DFT results

formula, system, theory, remark, quadrupole coupling C_Q of ¹⁷O [MHz]
low-density amorphous InGaZnO4 (5.24 g/cm³), "O atom (bonded to 1 In, 1 Ga and 1 Zn at 1.82 to 2.11 Å) (the lower in coupling of 2 such), defect-free quenched configuration #1", r2SCAN with semicore states, such values missed their lab check; a learned potential made the glass, 4.60